First-principles data

HfPd₂Cu (Pmmn, #59), (100) surface plane, 6.8 Å thin film by GGA-PBEsol → density of states within about 0.2 eV of the Fermi level 0.323 states/eV per atom
Sr₄Cu₄SOSe₂F₄ (I4mm, #107) by r²SCAN → electron effective mass 0.36 m_e
Sc4AlInN6 (Cmmm) by LDA (remark: doubtful: the cell and its end members may not have kept one structure) → energy of mixing from Sc2InN3 and Sc2AlN3 in the I4/mmm structure 21.72 meV/atom
Zr₅Ru₆Al (C2/m, #12), zirconium-site tantalum (site 3 of 3), 1/10 substitution by optB88-vdW → density of states within about 0.4 eV of the Fermi level 0.287 states/eV per atom
In₂S₃ (Cm, #8), two-dimensional structure, 2-layer by rVV10 → cleavage energy 0.37 J/m2
Al5PAs4 (Imm2) by GGA-PBEsol → hole mass (harmonic mean over directions) 0.410 m_e, shear modulus (Hill average) 40.66 GPa, Young's modulus (Hill average) 103.3 GPa, Poisson's ratio (Hill average) 0.271, Vickers hardness (empirical estimate) 6.140 GPa, longitudinal speed of sound in a polycrystal 6.121 km/s
LaNb2Al4 (I4/mmm), (100) surface, 7.0 Å film by HSE03 → calculated band gap 0.00 eV
Li₂NiO₂ (P3̄m1, #164), (0001) surface plane, 14.8 Å thin film by WC → calculated band gap 1.31 eV
ScZrBi, (001) film, about 8 Å thick (on the ordered crystal's own axes), with Hf for the outermost Sc by HSE12s → work function 3.47 eV
Cd₅ZnS₄Se₂ (Pmm2, #25) by r2SCAN+D3(BJ) → calculated widest gap near the Fermi level 1.405 eV, calculated gap between filled and empty levels 1.405 eV
HfPdSi (P6̄2m, #189) by PET-OMat-S (machine-learned potential) → shear modulus (Hill average) 71.79 GPa, Young's modulus (Hill average) 187.4 GPa, elastic constant C11 240.4 GPa, elastic constant C12 104.3 GPa, elastic constant C13 132.3 GPa, elastic constant C33 226.3 GPa
ordered W₀.₅Mo₀.₅Se₀.₅Te₁.₅ (Pm, #6) by LDA → density of states within about 0.4 eV of the Fermi level 0.322 states/eV per atom
W2MoN3 (P-6m2) by GGA-PBEsol → formation energy -0.39 eV/atom
TiPd₂Cd (P4/mmm, #123) by GGA-PBEsol → density of states within about 0.4 eV of the Fermi level 0.883 states/eV per atom
NbVGe2Sb2 (P4mm), neutral V-on-Nb antisite, 24-atom cell by r²SCAN → mean outward shift of the defect site's first shell of neighbours -0.036 Å, largest shift of a host atom 0.044 Å
Fr₂KNiF₆ (I4/mmm, #139) by EV93 → largest spin moment on one atom 0.793 μB
Nb₄WCr₃N₄ (Amm2, #38) by BEEF-vdW → density of states within about 0.4 eV of the Fermi level 0.378 states/eV per atom
ordered Hf₀.₂Zr₀.₆Ti₀.₂N (I4mm, #107), nitrogen-site fluorine (next to 4 Hf and 2 Zr), 1/25 substitution by GGA-PBEsol → substitution energy 0.92 eV
LaZr₂Sn (Cmcm, #63) by GGA-PBEsol → volume 26.6 Å³/atom
TaAg₃Pt₅ (Imm2, #44) by GGA-PBEsol → volume 15.6 Å³/atom
BiSbSe₃ (Pmn2₁, #31), two-dimensional structure, layer number N = 1 by HSEsol → calculated band gap 1.32 eV
Pt₅Sn₂ (P4/mmm, #123), tin-site bismuth (12-fold site), 12.5% Bi-doped by rev-vdW-DF2 → density of states within about 0.4 eV of the Fermi level 0.323 states/eV per atom
Ag₇Cu₂ (C2/m, #12), neutral vacancy on the silver sublattice (site 3 of 4), 36-atom host supercell by r²SCAN → mean outward shift of the defect site's first shell of neighbours -0.097 Å, largest shift of a host atom 0.233 Å
ordered TaMoSe₂.₅Te₁.₅ (P3m1, #156), tellurium-site iodine (site 1 of 3), 1/9 substitution by HSE (remark: doubtful) → spin polarisation near the Fermi level -5.01 %, net spin moment of the cell 2.639 μB